Task: estimate the DFT-PBEsol result for VGe2Sb (R3m).
Answer: lattice constant a 3.631 Å, lattice constant c 20.12 Å, density 6.897 g/cm³ and mean distance to the nearest neighbour 2.571 Å

Q: What does RPBE give for Sc2YLaO6 (P4/mmm)?
A: The calculated smallest direct gap is 2.634 eV.